DFT results

## chalcopyrite copper aluminium diselenide, uniaxial strain ∥ [110]: +2.25%
TASK results
calculated E$_g$: 2.2 eV
measured: unstrained CuAlSe2 (I-42d): band gap = 2.67 eV (direct)

## AgSTl (P-6m2)
N12-SX results
calculated E$_g$: 0.4 eV